Computed values

With r²SCAN+D3(BJ), we obtain for ordered GaTe₀.₅Se₀.₅ [No. 186] (remark: without LO-TO splitting) a highest optical phonon frequency at Γ of 299 cm^-1.
Calculations on PdWV₆ [No. 139] with SevenNet-0 (machine-learned potential) (remark: without LO-TO splitting) yield a highest optical phonon frequency at Γ of 211 cm^-1.
Calculations on KYHfTiO6 [F-43m] with MACE-MPA-0 (machine-learned potential) (remark: without LO-TO splitting) yield a highest optical phonon frequency at Γ of 867 cm^-1.
With rVV10, we obtain for C₇H₇NO₃S [No. 2] (remark: without LO-TO splitting) a highest optical phonon frequency at Γ of 3160 cm^-1.